Simulation summary

compound & symmetry & system & lab value & functional & remark & result \\
\hline
Ta$_8$Ru$_3$Cu$_5$ & P4mm, No. 99 & - & - & hybrid DFT (HSE06) & - & formation energy -0.13 eV per atom \\
In$_6$As$_5$Sb & P3m1, No. 156 & - & - & MACE-MPA-0+D3(BJ) (machine-learned potential) & - & elastic constant C$_{44}$ 15.88 GPa; Hill-averaged Poisson ratio 0.346; estimated Vickers hardness (empirical correlation) 2.793 GPa; v$_L$ (polycrystal) 3.775 km/s; S-wave velocity of the polycrystalline material 1.831 km/s; elastic Debye temperature θ$_D$ 197.7 K \\
LiAg$_2$PCl$_6$ & R3, No. 146 & -1% biaxial strain parallel to (0001) & - & r2SCAN+D3(BJ) & - & strain energy 0.413 meV per atom; average of the two in-plane principal stresses (tension taken as positive) -0.170 GPa \\
LaRuCoSi2 & I-4m2 & - & - & PET-OMat-S (machine-learned potential) & - & atomic volume 17.1 A^3/atom \\
Hf$_3$GeO & Cmcm, No. 63 & ε = +2.4% along [100], all other strain components zero & - & optB88-vdW & - & D(E) averaged from about 0.2 eV below to about 0.2 eV above E$_F$ 0.334 states/eV per atom \\
EuOBr & P4/nmm, No. 129 & uniaxially strained by +1.6% along [001] & - & r2SCAN+D3(BJ) & - & theoretical bandgap 0.00 eV \\
Ba$_3$OsSb$_2$O$_6$ & P$\bar{3}$m1, No. 164 & - & - & rMS-RPBEl & doubtful: it includes the strain energy of another functional's geometry & formation energy -1.39 eV per atom \\
Mo2TaSe2Te4 & P3m1 & - & - & r2SCAN+rVV10 & - & theoretical bandgap 0.00 eV \\
hcp Cu & - & - & Cu (Fm-3m): bulk modulus 133 GPa (298 K) & DFT (PBEsol) & - & bulk modulus B$_0$ 164 GPa \\
MgZnPt$_3$Si & R3m, No. 160 & - & - & hybrid DFT (HSE06) & - & formation energy -0.79 eV per atom \\
Ti5Nb & Amm2 & -1% uniaxial strain along [001] & - & DFT (r2SCAN) & - & cell length a 4.422 Å; unit-cell parameter b 3.286 Å; lattice parameter c 14.34 Å; ρ 5.297 g/cc; mean distance to the closest neighbouring atom 2.799 Å; shortest Nb–X distance (X in the first shell) 2.791 Å \\
NaTaO$_2$ & P6$_3$/mmc, No. 194 & - & - & vdW-DF-C09 & - & theoretical bandgap 1.45 eV \\